compound; space group; system; theory; remark; result
hafnium mononitride; Fm-3m, cubic; free-standing [100] nanowire (d = 0.76 nm), 18 atoms per repeat, as Hf9N9; PBEsol on rescaled r²SCAN geometries; this method missed its lab check on elements' work functions; work function 2.67 eV
F-covered W(100) at a coverage of 15.0 F atoms/nm², starting from the clean surface; -; 0.80 nm² cell; r²SCAN+rVV10; "r2SCAN+rVV10's magnetism here may be an artefact; this method missed its lab check on level shifts"; "work function 6.52 eV; change in work function from the unmodified surface 2.09 eV"
Br-covered Ag(111) at a coverage of 10.4 Br atoms/nm², starting from the clean surface; -; 0.86 nm² cell; r²SCAN+rVV10; "a rebuilt layer, which a real surface needn't reach; this method missed its lab check on level shifts"; "work function 6.21 eV; change in work function from the unmodified surface 1.71 eV"
triniobium aluminide; Pm-3n, cubic; freestanding (100) thin film (t = 1.24 nm), 9 atomic layers, both faces Al/Nb-terminated; r2SCAN; "this method missed its lab check on elements' work functions; magnetic here, unlike the bulk, perhaps spuriously"; work function 4.20 eV
adlayer of Cp on Si/Ti-terminated C54-TiSi2(131) (axes a < b < c); -; 1.84 nm² cell; rev-vdW-DF2; -; "work function (3.8 per nm²) 3.92 eV; mean Bader charge per adsorbate (3.8 per nm²) -0.58 e; work function (4.3 per nm²) 3.79 eV; mean Bader charge per adsorbate (4.3 per nm²) -0.64 e"
initially bare CoSi2(111), ending in a Si-Co-Si trilayer, after adsorbing 12.8 N per nm²; -; 1.10 nm² cell; rev-vdW-DF2//r²SCAN+rVV10; a rebuilt layer, which a real surface needn't reach; "work function 4.96 eV; change in work function from the unmodified surface -0.34 eV"